DFT results

formula & space group & theory & compression modulus [GPa] & lab value \\
\hline
HBO2 & Pna21 & r2SCAN meta-GGA & 76 & - \\
monoclinic Nb$_2$PdTe$_6$ & C2/m, no. 12 & r2SCAN+rVV10 & 33 & - \\
hexagonal Mg$_2$HfN$_2$ & P6$_3$mc, no. 186 & r2SCAN+rVV10 & 127 & - \\
Li7V2O6F3 & C2/m & r2SCAN+U & 102 & - \\
rhombohedral Lu$_3$InO$_6$ & R$\bar{3}$, no. 148 & r2SCAN meta-GGA & 165 & - \\
rhombohedral HfSnO$_3$ & R$\bar{3}$, no. 148 & r2SCAN meta-GGA & 30 & - \\
orthorhombic SrHoNiH$_5$ & Pbcm, no. 57 & r2SCAN meta-GGA & 64 & - \\
monoclinic Al$_2$O$_3$ & Cm, no. 8 & r2SCAN meta-GGA & 143 & Al2O3 (corundum, R-3c): bulk modulus 251 GPa \\
rhombohedral Na$_9$CoSi$_6$O$_{18}$ & R$\bar{3}$, no. 148 & r2SCAN+rVV10 & 108 & - \\
orthorhombic Cs$_3$YBiSb & Pbcm, no. 57 & r2SCAN meta-GGA & 12 & - \\
Be6SiO8 & Pmn21 & r2SCAN meta-GGA & 183 & - \\
stibnite-type Bi$_2$S$_3$ & - & r2SCAN+rVV10 & 36 & bulk modulus 36.6 GPa \\
cubic PdPtCu$_6$ & Fm$\bar{3}$m, no. 225 & r2SCAN meta-GGA & 180 & - \\
cubic CuMn$_3$Te$_4$ & P$\bar{4}$3m, no. 215 & r2SCAN meta-GGA & 46 & - \\
YZnSi & P63/mmc & r2SCAN meta-GGA & 93 & - \\
orthorhombic ZnCoFeO$_4$ & Imma, no. 74 & r2SCAN+U & 184 & - \\
Heusler Pd$_2$ZrIn & - & r2SCAN meta-GGA & 152 & - \\
cubic PaGe$_3$ & Pm$\bar{3}$m, no. 221 & r2SCAN meta-GGA & 112 & - \\
orthorhombic perovskite CaVO$_3$ & - & r2SCAN+U & 185 & - \\
Ag2HgCl4 & Cmmm & r2SCAN+rVV10 & 36 & - \\
CsTmCoS3 & Cmcm & r2SCAN+rVV10 & 36 & - \\
trigonal SiB$_2$O$_5$ & P3$_1$21, no. 152 & r2SCAN meta-GGA & 36 & - \\
monoclinic BiAuTe & C2/c, no. 15 & r2SCAN+rVV10 & 40 & - \\
LaMg2NbN4 & I-42m & r2SCAN meta-GGA & 118 & - \\
monoclinic Se$_5$S & C2/c, no. 15 & r2SCAN+rVV10 & 17 & - \\
hexagonal Na$_2$TaH$_6$ & P$\bar{6}$2m, no. 189 & r2SCAN meta-GGA & 52 & - \\
orthorhombic TiAu$_3$ & Pmmn, no. 59 & GGA-PBEsol & 178 & - \\
monoclinic CsIn$_3$Te$_4$ & C2/c, no. 15 & r2SCAN+rVV10 & 15 & - \\
monoclinic Ni(ClO$_3$)$_2$ & P2$_1$/c, no. 14 & r2SCAN+U & 27 & - \\
trigonal KBa$_2$FeGe$_2$O$_8$ & P$\bar{3}$m1, no. 164 & r2SCAN+U & 91 & - \\
V2TcFe & Fm-3m & r2SCAN meta-GGA & 171 & - \\
trigonal MgZn$_2$P$_2$ & P$\bar{3}$m1, no. 164 & r2SCAN+rVV10 & 82 & - \\